Simulation summary

Crystal	Space group	Theory	Near-Fermi-level density of states (DOS, window half-width ≈ 0.2 eV) [states/eV per atom]
Ta2Ru3Ni3	Pmmm	GGA-PBE	0.912